compound & space group & theory & remark & result \\
\hline
rhombohedral InSc$_{3}$O$_{6}$ & R3, no. 146 & DFT-PBE & doubtful & directional harmonic mean hole mass ⟨1/m$_{h}$*⟩⁻¹ 2.191 m_0 \\
BaZrO3 & I4/mcm & DFT-r2SCAN & doubtful & directional harmonic mean hole mass ⟨1/m$_{h}$*⟩⁻¹ 1.349 m_0 \\
monoclinic Sr$_{2}$ZrSnO$_{6}$ & C2/m, no. 12 & DFT-PBE & doubtful & directional harmonic mean hole mass ⟨1/m$_{h}$*⟩⁻¹ 2.269 m_0 \\
tetragonal Cs$_{2}$Pb$_{2}$I$_{5}$Br & I4/mmm, no. 139 & DFT-PBE & - & directional harmonic mean hole mass ⟨1/m$_{h}$*⟩⁻¹ 0.160 m_0; shear modulus (VRH average) 6.81 GPa; E$_{VRH}$ 17.80 GPa; max. Γ phonon freq. (computed cell) 126.1 cm-1; Poisson's ratio from the Hill-averaged bulk and shear moduli 0.306; polycrystalline longitudinal elastic wave velocity v$_{l}$ 2.312 km s⁻¹ \\
monoclinic MgZn$_{2}$CdO$_{4}$ & Pm, no. 6 & PBEsol+D3 & - & directional harmonic mean hole mass ⟨1/m$_{h}$*⟩⁻¹ 0.544 m_0 \\
monoclinic Cd$_{3}$HgCl$_{5}$Br$_{3}$ & Cm, no. 8 & PBE+D3(BJ) & doubtful & directional harmonic mean hole mass ⟨1/m$_{h}$*⟩⁻¹ 1.368 m_0 \\
monoclinic Al$_{5}$PSb$_{2}$As$_{2}$ & Cm, no. 8 & DFT-PBEsol & - & directional harmonic mean hole mass ⟨1/m$_{h}$*⟩⁻¹ 0.321 m_0; Al$_{5}$PAs$_{4}$–Al$_{5}$PSb$_{4}$ mixing energy (Imm2 endmembers as reference) 17.35 meV per atom \\
tetragonal Cs$_{4}$Li$_{2}$InGaCl$_{12}$ & I4/mmm, no. 139 & DFT-PBE & - & directional harmonic mean hole mass ⟨1/m$_{h}$*⟩⁻¹ 1.672 m_0 \\